Relaxed structures from a DFT study of these cases:
- TiI4 adsorbed on a full inhibitor layer of butanethiol (bound by BuSH → C4H9S* + ½ H2; 5.7 per nm²) on bare Ru(0001)
- the reaction [C4H9S]* + TiI4 → I* + [C4H9S]TiI3 at a full inhibitor layer of butanethiol (bound by BuSH → C4H9S* + ½ H2; 5.7 per nm²) on bare Ru(0001)
- the reaction TiI4 → TiI3* + I* at a full inhibitor layer of butanethiol (bound by BuSH → C4H9S* + ½ H2; 5.7 per nm²) on bare Ru(0001)
- TiI4 adsorbed on a full inhibitor layer of butanethiol (bound by BuSH → C4H9S* + ½ H2; 5.7 per nm²), less one molecule per cell, on bare Ru(0001)
- the reaction [C4H9S]* + TiI4 → I* + [C4H9S]TiI3 at a full inhibitor layer of butanethiol (bound by BuSH → C4H9S* + ½ H2; 5.7 per nm²), less one molecule per cell, on bare Ru(0001)

They can include metastable forms and reference structures, such as a clean host or a free molecule. Learned potentials proposed many of the starting structures, and made any amorphous part.

A slab (C32H72I4Ru100S8Ti), relaxed in r2SCAN+rVV10 with the first 50 atoms held:
217
Lattice="13.485 0 0 -6.7425 11.6784 0 0 0 30" pbc="T T F"
Ru 0 1.557 6
Ru 2.697 1.557 6
Ru 5.394 1.557 6
Ru 8.091 1.557 6
Ru 10.788 1.557 6
Ru -1.349 3.893 6
Ru 1.348 3.893 6
Ru 4.045 3.893 6
Ru 6.742 3.893 6
Ru 9.439 3.893 6
Ru -2.697 6.229 6
Ru 0 6.229 6
Ru 2.697 6.229 6
Ru 5.394 6.229 6
Ru 8.091 6.229 6
Ru -4.046 8.564 6
Ru -1.349 8.564 6
Ru 1.348 8.564 6
Ru 4.045 8.564 6
Ru 6.742 8.564 6
Ru -5.394 10.9 6
Ru -2.697 10.9 6
Ru 0 10.9 6
Ru 2.697 10.9 6
Ru 5.394 10.9 6
Ru 1.348 0.779 8.126
Ru 4.045 0.779 8.126
Ru 6.742 0.779 8.126
Ru 9.439 0.779 8.126
Ru 12.136 0.779 8.126
Ru 0 3.114 8.126
Ru 2.697 3.114 8.126
Ru 5.394 3.114 8.126
Ru 8.091 3.114 8.126
Ru 10.788 3.114 8.126
Ru -1.349 5.45 8.126
Ru 1.348 5.45 8.126
Ru 4.045 5.45 8.126
Ru 6.742 5.45 8.126
Ru 9.439 5.45 8.126
Ru -2.697 7.786 8.126
Ru 0 7.786 8.126
Ru 2.697 7.786 8.126
Ru 5.394 7.786 8.126
Ru 8.091 7.786 8.126
Ru -4.046 10.121 8.126
Ru -1.349 10.121 8.126
Ru 1.348 10.121 8.126
Ru 4.045 10.121 8.126
Ru 6.742 10.121 8.126
Ru 5.386 1.557 10.241
Ru 8.091 1.552 10.242
Ru 10.789 1.557 10.231
Ru -1.359 3.889 10.241
Ru 6.738 3.897 10.247
Ru -2.707 6.242 10.221
Ru -0.004 6.224 10.228
Ru 5.401 6.234 10.246
Ru 8.092 6.23 10.248
Ru -4.046 8.571 10.233
Ru -1.352 8.557 10.248
Ru 4.052 8.563 10.234
Ru 0.004 10.907 10.249
Ru 2.704 10.906 10.231
Ru 0.009 1.546 10.255
Ru 2.683 1.56 10.257
Ru 1.359 3.886 10.254
Ru 4.042 3.891 10.258
Ru 9.444 3.893 10.254
Ru 2.699 6.231 10.264
Ru 1.356 8.557 10.253
Ru 6.742 8.566 10.255
Ru -5.387 10.907 10.264
Ru -2.706 10.901 10.254
Ru 5.396 10.9 10.263
Ru 12.187 0.745 12.348
Ru 1.348 0.779 12.31
Ru 4.022 0.769 12.323
Ru 6.782 0.781 12.319
Ru 9.447 0.762 12.308
Ru 0.007 3.12 12.316
Ru 5.408 3.102 12.319
Ru 10.789 3.101 12.319
Ru 8.084 3.154 12.31
Ru 4.043 5.421 12.325
Ru 9.423 5.426 12.322
Ru -1.349 5.452 12.282
Ru 1.322 5.473 12.309
Ru 6.744 5.466 12.281
Ru -2.696 7.759 12.315
Ru 0.004 7.798 12.323
Ru 2.703 7.771 12.329
Ru 5.436 7.764 12.34
Ru 8.073 7.777 12.322
Ru -1.337 10.117 12.307
Ru 1.337 10.132 12.314
Ru 4.048 10.12 12.313
Ru 6.755 10.156 12.293
Ru 2.697 3.14 12.364
Ru -4.054 10.167 12.35
S 5.371 1.496 14.029
S 10.77 1.519 14.04
S -4.051 8.549 14.005
S 4.084 8.575 14.01
S -0.159 4.651 14.055
S 0.034 9.323 14.055
S 3.572 4.277 14.305
S 8.656 4.35 14.273
H 7.321 6.244 15.028
H 6.444 4.718 15.235
H 2.323 6.138 15.256
H -2.064 4.391 15.423
C 7.415 5.205 15.36
H 5.554 10.528 15.445
H 8.951 1.308 15.53
C 2.603 5.145 15.617
C 10.022 1.176 15.7
H 3.779 1.855 15.74
C -1.034 4.655 15.669
C 4.777 1.41 15.774
H 1.696 4.558 15.772
H -1.438 6.751 15.759
C -4.231 8.352 15.825
C 4.249 8.864 15.817
H 10.229 0.117 15.871
C 0.324 9.184 15.866
H 4.672 0.343 15.985
H 8.193 8.154 15.979
H 1.142 8.467 15.978
H 6.373 9.067 15.959
H -3.671 7.446 16.074
H 3.331 9.381 16.11
C 5.485 9.683 16.142
H 1.58 10.893 16.126
H -0.125 11.25 16.087
H -4.225 10.464 16.236
H -0.583 3.856 16.261
H 4.261 7.876 16.281
H -0.585 8.738 16.272
C -0.938 5.99 16.371
H 0.112 6.29 16.45
H 5.685 3.191 16.523
C 0.608 10.541 16.478
H 6.721 1.777 16.624
H 10.323 3.101 16.555
C -3.78 9.547 16.639
H -2.692 9.665 16.558
H 4.369 5.707 16.705
C 5.687 2.12 16.752
C 10.525 2.059 16.816
C 7.941 5.111 16.785
H 8.988 5.435 16.791
H 11.608 1.955 16.933
C 3.42 5.191 16.893
H 7.947 4.063 17.107
H 3.679 4.169 17.193
H 7.085 6.98 17.385
C 5.47 10.198 17.583
H -2.621 5.713 17.69
H 4.651 10.919 17.688
H 6.125 5.592 17.832
C -1.546 5.911 17.769
C 7.154 5.959 17.775
H 2.482 6.917 17.758
H 6.384 10.772 17.763
I 1.099 2.093 17.912
H 8.744 1.711 17.96
C 2.67 5.872 18.032
C 0.559 10.54 18.006
C 9.825 1.748 18.136
H 1.685 5.403 18.147
H -1.703 8.053 18.094
C -4.194 9.356 18.099
C 5.237 1.895 18.194
H -5.286 9.404 18.159
H 4.182 2.174 18.294
H -1.122 5.048 18.294
H -0.416 10.162 18.331
H 5.281 0.826 18.423
H -3.92 8.347 18.423
H 1.643 8.688 18.368
H 2.649 10.136 18.393
H 0.614 11.576 18.353
H 10.111 0.751 18.489
H 4.406 8.529 18.497
C -1.306 7.166 18.593
H 6.16 8.411 18.605
C 5.321 9.109 18.637
C 1.669 9.738 18.666
H -3.802 11.397 18.715
H -0.236 7.324 18.754
H 9.79 3.773 18.901
H 5.93 3.757 19.042
C -3.581 10.378 19.04
H 7.135 2.47 19.086
H 8.805 6.34 19.13
H -2.494 10.272 19.084
C 6.069 2.685 19.192
C 10.143 2.784 19.202
C 7.774 5.977 19.165
H 4.416 6.245 19.273
H 11.221 2.856 19.363
C 3.421 5.8 19.354
H 7.795 4.977 19.602
H -1.78 7.098 19.574
H 5.288 9.537 19.639
H 3.546 4.76 19.67
H 7.217 6.625 19.845
H 1.591 9.77 19.754
H 2.884 6.321 20.149
H -3.965 10.265 20.056
H 5.782 2.457 20.219
H 9.685 2.536 20.162
Ti 0.838 2.203 20.508
I 12.635 0.408 21.246
I 0.007 4.538 21.205
I 3.097 1.756 21.644

A slab (C32H72I4Ru100S8Ti), relaxed in r2SCAN+rVV10 with the first 50 atoms held:
217
Lattice="13.485 0 0 -6.7425 11.6784 0 0 0 30" pbc="T T F"
Ru 0 1.557 6
Ru 2.697 1.557 6
Ru 5.394 1.557 6
Ru 8.091 1.557 6
Ru 10.788 1.557 6
Ru -1.349 3.893 6
Ru 1.348 3.893 6
Ru 4.045 3.893 6
Ru 6.742 3.893 6
Ru 9.439 3.893 6
Ru -2.697 6.229 6
Ru 0 6.229 6
Ru 2.697 6.229 6
Ru 5.394 6.229 6
Ru 8.091 6.229 6
Ru -4.046 8.564 6
Ru -1.349 8.564 6
Ru 1.348 8.564 6
Ru 4.045 8.564 6
Ru 6.742 8.564 6
Ru -5.394 10.9 6
Ru -2.697 10.9 6
Ru 0 10.9 6
Ru 2.697 10.9 6
Ru 5.394 10.9 6
Ru 1.348 0.779 8.126
Ru 4.045 0.779 8.126
Ru 6.742 0.779 8.126
Ru 9.439 0.779 8.126
Ru 12.136 0.779 8.126
Ru 0 3.114 8.126
Ru 2.697 3.114 8.126
Ru 5.394 3.114 8.126
Ru 8.091 3.114 8.126
Ru 10.788 3.114 8.126
Ru -1.349 5.45 8.126
Ru 1.348 5.45 8.126
Ru 4.045 5.45 8.126
Ru 6.742 5.45 8.126
Ru 9.439 5.45 8.126
Ru -2.697 7.786 8.126
Ru 0 7.786 8.126
Ru 2.697 7.786 8.126
Ru 5.394 7.786 8.126
Ru 8.091 7.786 8.126
Ru -4.046 10.121 8.126
Ru -1.349 10.121 8.126
Ru 1.348 10.121 8.126
Ru 4.045 10.121 8.126
Ru 6.742 10.121 8.126
Ru 5.388 1.553 10.242
Ru 10.793 1.557 10.231
Ru -1.358 3.887 10.246
Ru 6.731 3.901 10.247
Ru -2.702 6.238 10.228
Ru -0.004 6.221 10.235
Ru 5.394 6.236 10.235
Ru 8.085 6.231 10.243
Ru -4.045 8.57 10.234
Ru -1.351 8.555 10.247
Ru 4.051 8.563 10.235
Ru 0.006 10.905 10.246
Ru 2.71 10.907 10.242
Ru 0.011 1.547 10.253
Ru 8.097 1.55 10.255
Ru 2.684 1.562 10.259
Ru 1.361 3.886 10.257
Ru 4.043 3.892 10.259
Ru 9.451 3.89 10.251
Ru 2.695 6.229 10.265
Ru 1.357 8.555 10.25
Ru 6.743 8.564 10.253
Ru -5.387 10.909 10.26
Ru -2.705 10.901 10.251
Ru 5.4 10.898 10.253
Ru 12.192 0.745 12.339
Ru 1.347 0.777 12.31
Ru 4.025 0.768 12.322
Ru 6.776 0.77 12.321
Ru 9.432 0.752 12.326
Ru 0.005 3.119 12.322
Ru 5.397 3.09 12.316
Ru 8.07 3.13 12.297
Ru 10.794 3.108 12.321
Ru -1.349 5.446 12.29
Ru 4.046 5.421 12.324
Ru 6.782 5.443 12.303
Ru 9.431 5.447 12.312
Ru 1.325 5.47 12.315
Ru -2.691 7.765 12.314
Ru 0.009 7.793 12.32
Ru 2.706 7.769 12.33
Ru 5.434 7.763 12.331
Ru 8.081 7.795 12.319
Ru -1.336 10.118 12.305
Ru 1.335 10.123 12.308
Ru 4.058 10.109 12.316
Ru -4.053 10.169 12.345
Ru 6.756 10.162 12.292
Ru 2.7 3.14 12.369
S 5.368 1.491 14.04
S 10.816 1.518 13.99
S -4.045 8.569 14.008
S 4.083 8.561 14.016
S 0.039 9.32 14.046
S -0.169 4.646 14.074
S 8.126 4.679 14.118
S 3.586 4.291 14.319
H 2.351 6.165 15.262
H 7.178 6.493 15.329
H -2.075 4.413 15.487
H 6.22 5.022 15.528
C 2.608 5.166 15.623
C 7.234 5.428 15.566
H 5.754 10.269 15.552
H 3.748 1.754 15.741
H 1.688 4.594 15.749
C -1.044 4.709 15.7
H -1.435 6.818 15.67
C 10.829 1.332 15.811
C 4.772 1.375 15.785
C -4.253 8.404 15.826
C 4.168 8.849 15.832
C 0.44 9.277 15.834
H 1.253 8.554 15.938
H 0.104 11.382 15.881
H 4.738 0.304 16.005
H 10.854 0.255 15.988
H 8.716 1.529 15.963
H 8.153 8.341 15.969
H 1.781 10.944 16.036
H 9.578 3.039 16.113
H -3.809 7.437 16.077
H 6.271 8.694 16.13
H 3.333 9.518 16.052
H 11.772 1.764 16.155
C 5.496 9.458 16.245
H -0.567 3.954 16.332
C -0.944 6.086 16.324
H 3.983 7.882 16.303
H -0.446 8.868 16.321
H -4.064 10.492 16.291
C 9.604 1.986 16.411
H 0.111 6.375 16.381
C 0.773 10.662 16.359
H 5.601 3.21 16.483
H -2.589 9.567 16.543
H 6.669 1.834 16.699
C -3.679 9.532 16.655
C 5.623 2.153 16.766
H 9.016 5.335 16.758
H 4.333 5.716 16.804
C 3.38 5.186 16.929
C 7.941 5.157 16.879
H 7.83 4.104 17.154
H 3.632 4.159 17.212
H -2.636 6.003 17.655
C -1.546 6.088 17.728
H 7.515 7.091 17.692
C 5.472 9.979 17.683
I 1.033 1.893 17.784
H 2.378 6.877 17.81
H 4.735 10.787 17.759
C 9.572 1.877 17.935
H 6.433 10.453 17.902
C 0.632 10.752 17.878
C 7.401 6.046 17.993
H 1.593 5.339 18.118
C 2.574 5.826 18.057
H 6.322 5.879 18.095
H -1.486 8.236 18.071
C -4.068 9.329 18.12
H 7.46 0.121 18.179
H 9.813 0.852 18.24
C 5.113 1.988 18.197
H 4.045 2.225 18.23
H -5.159 9.393 18.201
H -0.381 10.44 18.152
H 8.548 2.057 18.273
H 11.539 2.719 18.327
H -1.21 5.192 18.259
H 10.218 3.886 18.389
H -3.804 8.311 18.427
H 1.599 8.868 18.381
H 2.667 10.268 18.442
H 5.191 0.938 18.494
H 4.207 8.425 18.537
C 10.498 2.859 18.631
C -1.174 7.309 18.555
C 1.651 9.925 18.648
H -0.093 7.355 18.708
H 5.934 8.134 18.723
C 5.167 8.91 18.723
H -3.651 11.357 18.756
H 5.775 3.92 18.91
H -2.342 10.219 19.087
C -3.429 10.333 19.063
H 6.918 2.616 19.23
C 5.857 2.868 19.189
C 8.089 5.826 19.332
H 9.16 6.037 19.264
C 3.273 5.721 19.405
H 4.276 6.154 19.368
H -1.645 7.278 19.54
H 10.459 2.748 19.716
H 3.372 4.675 19.707
H 7.98 4.794 19.671
H 5.128 9.338 19.725
H 1.491 9.999 19.725
H 7.672 6.478 20.103
H -3.795 10.208 20.083
H 5.453 2.76 20.196
H 2.714 6.236 20.188
Ti 0.66 2.091 20.37
I -0.155 4.445 21.027
I 12.402 0.343 21.105
I 2.876 1.654 21.594

A slab (C32H72Ru100S8), relaxed in r2SCAN+rVV10 with the first 50 atoms held:
212
Lattice="13.485 0 0 -6.7425 11.6784 0 0 0 27.5" pbc="T T F"
Ru 0 1.557 6
Ru 2.697 1.557 6
Ru 5.394 1.557 6
Ru 8.091 1.557 6
Ru 10.788 1.557 6
Ru -1.349 3.893 6
Ru 1.348 3.893 6
Ru 4.045 3.893 6
Ru 6.742 3.893 6
Ru 9.439 3.893 6
Ru -2.697 6.229 6
Ru 0 6.229 6
Ru 2.697 6.229 6
Ru 5.394 6.229 6
Ru 8.091 6.229 6
Ru -4.046 8.564 6
Ru -1.349 8.564 6
Ru 1.348 8.564 6
Ru 4.045 8.564 6
Ru 6.742 8.564 6
Ru -5.394 10.9 6
Ru -2.697 10.9 6
Ru 0 10.9 6
Ru 2.697 10.9 6
Ru 5.394 10.9 6
Ru 1.348 0.779 8.126
Ru 4.045 0.779 8.126
Ru 6.742 0.779 8.126
Ru 9.439 0.779 8.126
Ru 12.136 0.779 8.126
Ru 0 3.114 8.126
Ru 2.697 3.114 8.126
Ru 5.394 3.114 8.126
Ru 8.091 3.114 8.126
Ru 10.788 3.114 8.126
Ru -1.349 5.45 8.126
Ru 1.348 5.45 8.126
Ru 4.045 5.45 8.126
Ru 6.742 5.45 8.126
Ru 9.439 5.45 8.126
Ru -2.697 7.786 8.126
Ru 0 7.786 8.126
Ru 2.697 7.786 8.126
Ru 5.394 7.786 8.126
Ru 8.091 7.786 8.126
Ru -4.046 10.121 8.126
Ru -1.349 10.121 8.126
Ru 1.348 10.121 8.126
Ru 4.045 10.121 8.126
Ru 6.742 10.121 8.126
Ru 5.387 1.553 10.24
Ru 10.792 1.557 10.23
Ru -1.358 3.888 10.247
Ru 6.733 3.902 10.245
Ru -2.699 6.237 10.231
Ru -0.004 6.222 10.237
Ru 5.396 6.236 10.237
Ru 8.085 6.232 10.244
Ru -4.044 8.57 10.234
Ru -1.35 8.556 10.248
Ru 4.052 8.563 10.236
Ru 0.005 10.904 10.248
Ru 2.708 10.906 10.243
Ru 0.01 1.544 10.252
Ru 8.096 1.549 10.251
Ru 2.684 1.562 10.259
Ru 1.361 3.886 10.254
Ru 4.044 3.892 10.258
Ru 9.452 3.89 10.253
Ru 2.695 6.229 10.265
Ru 1.358 8.556 10.253
Ru 6.742 8.564 10.254
Ru -5.386 10.907 10.262
Ru -2.706 10.9 10.252
Ru 5.399 10.9 10.256
Ru 12.186 0.748 12.343
Ru 1.346 0.776 12.309
Ru 4.026 0.77 12.32
Ru 6.778 0.771 12.319
Ru 9.431 0.756 12.32
Ru 0.013 3.115 12.318
Ru 5.399 3.092 12.312
Ru 8.067 3.131 12.294
Ru 10.793 3.113 12.32
Ru -1.351 5.445 12.301
Ru 4.049 5.422 12.32
Ru 6.783 5.442 12.302
Ru 1.331 5.468 12.31
Ru 9.43 5.452 12.31
Ru -2.689 7.763 12.314
Ru 0.008 7.794 12.322
Ru 2.704 7.768 12.331
Ru 5.437 7.765 12.334
Ru 8.081 7.796 12.318
Ru -1.338 10.117 12.305
Ru 1.34 10.125 12.312
Ru 4.058 10.11 12.317
Ru -4.053 10.166 12.35
Ru 6.756 10.162 12.292
Ru 2.703 3.141 12.366
S 5.362 1.504 14.043
S 10.79 1.519 13.994
S -4.046 8.552 14.016
S 4.079 8.563 14.023
S 0.026 9.324 14.045
S -0.163 4.618 14.069
S 8.156 4.646 14.128
S 3.59 4.306 14.32
H 2.314 6.183 15.215
H 7.025 6.421 15.274
H 6.164 4.889 15.446
H -1.975 4.121 15.527
C 7.147 5.362 15.515
H 5.632 10.415 15.5
H 3.657 1.841 15.645
C 2.6 5.201 15.601
C 4.649 1.392 15.744
C -0.974 4.512 15.722
C 10.712 1.208 15.802
H 1.694 4.615 15.75
H -1.592 6.556 15.77
C -4.283 8.351 15.836
C 4.144 8.909 15.837
H 10.525 0.136 15.885
H 4.527 0.322 15.935
C 0.271 9.211 15.862
H 8.673 1.814 15.955
H 8.147 8.099 15.95
H 1.101 8.515 16.01
H 3.263 9.527 16.038
H -0.209 11.276 16.018
H -3.688 7.479 16.121
H 6.261 8.912 16.14
H 11.71 1.427 16.188
C 5.429 9.619 16.228
H -4.394 10.464 16.187
H 1.493 10.951 16.185
H 9.816 3.089 16.3
H -0.405 3.781 16.306
H 4.023 7.948 16.34
H -0.64 8.75 16.251
C -1.002 5.87 16.392
H 0.014 6.28 16.419
C 9.621 2.024 16.462
C 0.501 10.582 16.471
H 5.551 3.151 16.553
H -2.854 9.75 16.637
H 4.304 5.857 16.748
C -3.939 9.581 16.65
H 6.504 1.698 16.799
C 5.48 2.088 16.801
C 7.831 5.138 16.849
H 8.889 5.413 16.76
C 3.379 5.289 16.901
H 7.807 4.074 17.103
H 3.687 4.284 17.209
C 5.376 10.204 17.641
H 2.313 6.958 17.733
H 7.199 7.007 17.682
H 4.567 10.941 17.689
H -2.603 5.471 17.776
C -1.559 5.801 17.811
H 6.3 10.766 17.819
C 9.5 1.741 17.959
C 2.553 5.925 18.014
C 7.198 5.951 17.971
H -1.965 7.924 18.004
C 0.336 10.589 17.992
H 9.27 0.681 18.108
H 1.59 5.404 18.088
H 6.146 5.668 18.081
H 7.951 9.325 18.052
C -4.445 9.426 18.083
C 4.863 1.911 18.186
H 3.825 2.264 18.165
H -0.653 10.187 18.242
H 8.639 2.296 18.345
H 0.341 11.625 18.343
H 4.811 0.844 18.418
H -1.017 5.031 18.372
H 1.426 8.755 18.422
H 11.606 1.52 18.475
C -1.452 7.127 18.549
H -4.071 8.489 18.509
H 2.402 10.213 18.528
H 10.991 3.167 18.626
H 4.219 8.654 18.631
H -4.39 11.541 18.557
H -0.406 7.425 18.658
H 5.96 8.421 18.745
C 5.171 9.177 18.746
C 1.41 9.802 18.731
C 10.737 2.114 18.767
C -4.063 10.59 18.984
H 5.69 3.709 19.07
H -2.979 10.642 19.113
H 8.97 6.098 19.208
C 5.632 2.639 19.278
C 7.927 5.783 19.296
H 4.224 6.39 19.321
H 6.656 2.262 19.354
C 3.25 5.898 19.368
H -1.891 7.072 19.548
H 7.926 4.737 19.614
H 3.417 4.869 19.695
H 5.166 9.654 19.729
H 10.574 1.949 19.834
H 1.254 9.825 19.811
H -4.51 10.493 19.975
H 2.66 6.402 20.135
H 7.465 6.375 20.09
H 5.16 2.514 20.255

A slab (C32H72I4Ru100S8Ti, net moment 0.7 μB), relaxed in r2SCAN+rVV10 with the first 50 atoms held:
217
Lattice="13.485 0 0 -6.7425 11.6784 0 0 0 30" pbc="T T F"
Ru 0 1.557 6
Ru 2.697 1.557 6
Ru 5.394 1.557 6
Ru 8.091 1.557 6
Ru 10.788 1.557 6
Ru -1.349 3.893 6
Ru 1.348 3.893 6
Ru 4.045 3.893 6
Ru 6.742 3.893 6
Ru 9.439 3.893 6
Ru -2.697 6.229 6
Ru 0 6.229 6
Ru 2.697 6.229 6
Ru 5.394 6.229 6
Ru 8.091 6.229 6
Ru -4.046 8.564 6
Ru -1.349 8.564 6
Ru 1.348 8.564 6
Ru 4.045 8.564 6
Ru 6.742 8.564 6
Ru -5.394 10.9 6
Ru -2.697 10.9 6
Ru 0 10.9 6
Ru 2.697 10.9 6
Ru 5.394 10.9 6
Ru 1.348 0.779 8.126
Ru 4.045 0.779 8.126
Ru 6.742 0.779 8.126
Ru 9.439 0.779 8.126
Ru 12.136 0.779 8.126
Ru 0 3.114 8.126
Ru 2.697 3.114 8.126
Ru 5.394 3.114 8.126
Ru 8.091 3.114 8.126
Ru 10.788 3.114 8.126
Ru -1.349 5.45 8.126
Ru 1.348 5.45 8.126
Ru 4.045 5.45 8.126
Ru 6.742 5.45 8.126
Ru 9.439 5.45 8.126
Ru -2.697 7.786 8.126
Ru 0 7.786 8.126
Ru 2.697 7.786 8.126
Ru 5.394 7.786 8.126
Ru 8.091 7.786 8.126
Ru -4.046 10.121 8.126
Ru -1.349 10.121 8.126
Ru 1.348 10.121 8.126
Ru 4.045 10.121 8.126
Ru 6.742 10.121 8.126
Ru 5.388 1.553 10.243
Ru 10.792 1.557 10.231
Ru -1.358 3.887 10.246
Ru 6.732 3.901 10.247
Ru -2.702 6.238 10.228
Ru -0.003 6.221 10.235
Ru 5.394 6.235 10.234
Ru 8.085 6.231 10.244
Ru -4.045 8.57 10.235
Ru -1.351 8.555 10.247
Ru 4.051 8.563 10.235
Ru 0.006 10.905 10.247
Ru 2.709 10.907 10.241
Ru 0.011 1.547 10.253
Ru 8.098 1.549 10.255
Ru 2.685 1.562 10.258
Ru 1.36 3.887 10.257
Ru 4.043 3.892 10.26
Ru 9.452 3.89 10.252
Ru 2.695 6.228 10.265
Ru 1.357 8.555 10.251
Ru 6.743 8.564 10.253
Ru -5.387 10.909 10.26
Ru -2.705 10.901 10.25
Ru 5.399 10.898 10.253
Ru 12.191 0.745 12.338
Ru 1.347 0.777 12.309
Ru 4.024 0.767 12.322
Ru 6.776 0.77 12.322
Ru 9.433 0.752 12.327
Ru 0.006 3.119 12.324
Ru 5.397 3.09 12.317
Ru 8.07 3.13 12.297
Ru 10.795 3.107 12.323
Ru -1.35 5.447 12.291
Ru 4.045 5.421 12.324
Ru 6.781 5.443 12.303
Ru 9.43 5.447 12.313
Ru 1.325 5.469 12.317
Ru -2.692 7.765 12.315
Ru 0.009 7.793 12.321
Ru 2.705 7.769 12.329
Ru 5.434 7.763 12.33
Ru 8.081 7.795 12.32
Ru -1.336 10.118 12.305
Ru 1.335 10.123 12.308
Ru 4.057 10.109 12.316
Ru -4.053 10.168 12.345
Ru 6.755 10.161 12.292
Ru 2.7 3.14 12.368
S 5.367 1.489 14.04
S 10.818 1.516 13.992
S -4.045 8.571 14.01
S 4.081 8.559 14.015
S 0.039 9.321 14.047
S -0.168 4.647 14.074
S 8.125 4.68 14.116
S 3.586 4.289 14.315
H 2.347 6.156 15.264
H 7.186 6.492 15.335
H -2.064 4.415 15.496
H 6.228 5.021 15.535
C 2.61 5.158 15.624
C 7.242 5.427 15.571
H 5.752 10.263 15.557
H 3.751 1.751 15.747
C -1.033 4.712 15.705
H -1.421 6.822 15.671
C 10.834 1.327 15.812
C 4.777 1.374 15.787
H 1.694 4.58 15.752
C -4.251 8.41 15.828
C 4.166 8.841 15.83
C 0.437 9.279 15.836
H 1.248 8.554 15.94
H 0.104 11.384 15.886
H 10.855 0.249 15.987
H 4.744 0.303 16.006
H 8.722 1.528 15.966
H 8.156 8.343 15.971
H 1.781 10.944 16.038
H 9.588 3.037 16.111
H -3.803 7.445 16.08
H 6.269 8.685 16.131
H 3.33 9.509 16.053
H 11.78 1.754 16.156
C 5.492 9.449 16.246
H -0.551 3.957 16.333
C -0.933 6.09 16.327
H 3.981 7.872 16.297
H -0.451 8.871 16.322
H -4.072 10.501 16.295
C 9.612 1.985 16.412
H 0.122 6.377 16.388
C 0.772 10.663 16.362
H 5.608 3.209 16.482
H -2.592 9.58 16.545
H 6.675 1.832 16.696
C -3.683 9.542 16.656
C 5.63 2.152 16.765
H 9.027 5.333 16.759
H 4.339 5.71 16.799
C 3.386 5.18 16.927
C 7.952 5.154 16.881
H 7.842 4.101 17.156
H 3.636 4.153 17.212
I 1.044 1.866 17.715
H -2.629 6.007 17.653
C -1.539 6.093 17.73
H 7.525 7.089 17.694
C 5.463 9.963 17.686
H 2.385 6.873 17.805
H 4.722 10.768 17.765
C 9.583 1.88 17.936
H 6.421 10.442 17.91
C 0.634 10.751 17.882
C 7.411 6.043 17.995
H 1.602 5.333 18.12
C 2.582 5.822 18.055
H 6.333 5.875 18.096
H -1.487 8.242 18.072
C -4.072 9.335 18.122
H 7.462 0.119 18.183
H 9.825 0.857 18.244
C 5.121 1.987 18.197
H 4.052 2.223 18.231
H -5.162 9.4 18.203
H -0.379 10.439 18.157
H 8.56 2.062 18.275
H 11.552 2.719 18.322
H -1.204 5.2 18.264
H 10.233 3.89 18.38
H -3.807 8.317 18.428
H 1.603 8.866 18.38
H 2.669 10.268 18.444
H 5.2 0.937 18.494
H 4.199 8.404 18.535
C 10.512 2.864 18.626
C -1.171 7.316 18.555
C 1.653 9.923 18.649
H -0.091 7.364 18.708
H 5.927 8.111 18.714
C 5.16 8.888 18.719
H -3.658 11.363 18.758
H 5.784 3.92 18.908
H -2.346 10.227 19.089
C -3.433 10.34 19.064
H 6.927 2.615 19.231
C 5.865 2.867 19.187
C 8.099 5.823 19.335
H 9.169 6.034 19.268
C 3.283 5.72 19.402
H 4.286 6.152 19.363
H -1.64 7.282 19.54
H 10.476 2.757 19.71
H 3.38 4.675 19.707
H 7.988 4.792 19.674
H 5.125 9.311 19.723
H 1.494 9.995 19.726
H 7.681 6.476 20.104
H -3.8 10.215 20.084
H 5.458 2.76 20.193
H 2.724 6.236 20.184
Ti 0.681 2.077 20.338
I 12.402 0.311 21.031
I -0.136 4.443 21.029
I 2.911 1.685 21.591
